When Hf3NbPdIn [Pm, monoclinic] is calculated with PBEsol, the D(E) averaged from about 0.4 eV below to about 0.4 eV above E_F is 0.808 states/eV per atom and the highest zone-center phonon frequency of the computed cell is 200.9 cm-1.
We ran HSE06 on HfV3Si2C6 [P3m1, trigonal] and found that its D(E) averaged from about 0.4 eV below to about 0.4 eV above E_F is 0.300 states/eV per atom, its G_H is 80.73 GPa, its Young's modulus E in the Hill approximation is 214.4 GPa, its elastic modulus C11 is 358.9 GPa, its elastic modulus C12 is 131.2 GPa and its elastic modulus C13 is 131.0 GPa.
We ran mBEEF on HfTiTa6Si4 [Amm2] and found that its D(E) averaged from about 0.4 eV below to about 0.4 eV above E_F is 0.559 states/eV per atom and its mixing energy relative to HfTa3Si2 and TiTa3Si2 in the Fmm2 structure is 0.380 meV atom⁻¹.
When ZrTiMo2S8 [Cm, monoclinic] is calculated with rVV10, the D(E) averaged from about 0.4 eV below to about 0.4 eV above E_F is 0.622 states/eV per atom, the G_H is 24.95 GPa, the Young's modulus E in the Hill approximation is 64.32 GPa, the highest zone-center phonon frequency of the computed cell is 371.9 cm-1, the mixing energy relative to TiMoS4 and ZrMoS4 in the Pm structure is 5.584 meV atom⁻¹ and the isotropic Poisson ratio (VRH) is 0.289.